Relaxed structures from a DFT study of the reaction SiCl4(g) → SiCl3* + Cl* (dissociative adsorption) at two neighbouring top atoms (bare Si and bare Si) on otherwise H-covered 4H-SiC(0001)

They can include metastable forms and reference structures, such as a clean host or a free molecule. Learned potentials proposed many of the starting structures, and made any amorphous part.

A slab (C48Cl4H22Si49), relaxed in r2SCAN+rVV10 with the first 36 atoms held:
123
Lattice="10.6518 0 0 -5.3259 9.2247 0 0 0 25" pbc="T T F"
H 1.775 0 6
H 7.101 0 6
H -0.888 1.538 6
H 4.438 1.538 6
H 1.775 3.075 6
H 7.101 3.075 6
H -0.888 4.612 6
H 4.438 4.612 6
H -3.551 6.15 6
H 1.775 6.15 6
H -0.888 7.687 6
H 4.438 7.687 6
C 1.775 0 7.08
C 7.101 0 7.08
C -0.888 1.538 7.08
C 4.438 1.538 7.08
C 1.775 3.075 7.08
C 7.101 3.075 7.08
C -0.888 4.612 7.08
C 4.438 4.612 7.08
C -3.551 6.15 7.08
C 1.775 6.15 7.08
C -0.888 7.687 7.08
C 4.438 7.687 7.08
Si 3.551 0 7.707
Si 8.877 0 7.707
Si 0.888 1.538 7.707
Si 6.213 1.538 7.707
Si -1.775 3.075 7.707
Si 3.551 3.075 7.707
Si 0.888 4.612 7.707
Si 6.213 4.612 7.707
Si -1.775 6.15 7.707
Si 3.551 6.15 7.707
Si -4.438 7.687 7.707
Si 0.888 7.687 7.707
C 3.548 0.001 9.591
C 8.879 -0.001 9.59
C 0.889 1.536 9.592
C 6.212 1.535 9.587
C -1.773 3.074 9.587
C 3.548 3.073 9.589
C 0.888 4.61 9.588
C 6.212 4.614 9.586
C -1.775 6.153 9.588
C 3.551 6.151 9.588
C -4.437 7.69 9.591
C 0.887 7.689 9.588
Si 0.002 0.001 10.231
Si 5.32 -0.001 10.227
Si 2.661 1.535 10.231
Si 7.989 1.537 10.218
Si 0.003 3.071 10.227
Si 5.324 3.073 10.215
Si -2.662 4.613 10.214
Si 2.664 4.613 10.22
Si 0.002 6.15 10.218
Si 5.327 6.154 10.223
Si -2.664 7.691 10.228
Si 2.662 7.688 10.221
C 0.003 0.001 12.129
C 5.315 -0.001 12.121
C 2.66 1.535 12.13
C 7.99 1.537 12.102
C 0.006 3.068 12.122
C 5.324 3.071 12.097
C -2.662 4.614 12.095
C 2.664 4.614 12.108
C 0.004 6.149 12.102
C 5.327 6.157 12.115
C -2.664 7.692 12.123
C 2.661 7.688 12.109
Si 8.873 0 12.738
Si 6.215 1.537 12.728
Si -1.778 3.078 12.726
Si 3.553 3.078 12.733
Si 0.889 4.615 12.734
Si 6.213 4.608 12.715
Si -1.77 6.149 12.724
Si 3.55 6.152 12.738
Si 0.885 7.688 12.737
Si 3.541 0 12.774
Si 0.891 1.53 12.771
Si -4.435 7.691 12.763
C 8.873 0 14.616
C 6.22 1.537 14.6
C -1.781 3.084 14.599
C 3.552 3.082 14.617
C 0.889 4.615 14.622
C 6.21 4.599 14.579
C -1.766 6.148 14.592
C 3.549 6.151 14.622
C 0.885 7.688 14.616
C 3.54 0.002 14.692
C 0.891 1.534 14.695
C -4.435 7.682 14.668
Si 7.097 0.002 15.235
Si 4.46 1.557 15.247
Si 9.731 1.551 15.244
Si 1.787 3.096 15.218
Si 7.098 3.076 15.221
Si -0.895 4.614 15.232
Si 4.452 4.62 15.234
Si 7.115 6.109 15.208
Si 1.775 6.159 15.245
Si -0.882 7.669 15.25
Si 4.425 7.687 15.251
Si -3.56 9.205 15.365
H 7.089 0.009 16.725
H 4.542 1.637 16.719
H 9.631 1.58 16.715
H 7.094 3.086 16.71
H -0.92 4.628 16.719
H 4.507 4.631 16.719
H 7.172 5.976 16.669
H 1.766 6.194 16.731
H -0.874 7.608 16.738
H 4.395 7.7 16.741
Cl 1.854 3.209 17.279
Si -3.629 9.056 17.908
Cl -3.889 7.18 18.714
Cl 3.45 0.451 18.774
Cl 0.181 0.842 18.855
